| compound | case | method | remark | result |
|---|---|---|---|---|
| Ni as an interstitial at the interface of SiO2 on Si(001), graded model | 1.69×10¹⁴ per cm² | DFT (r2SCAN) | an idealized interface; this method failed its lab check | dopant segregation energy (interface minus Si bulk) -0.18 eV; dopant-induced potential step at the SiO2/Si interface (positive when SiO2 bands rise relative to Si) -0.01 eV |
| 2D heterostructure phosphorene/SiH | - | HSE06 with r²SCAN's spin-orbit shift | - | theoretical bandgap of SiH 2.907 eV; theoretical bandgap of phosphorene 1.554 eV |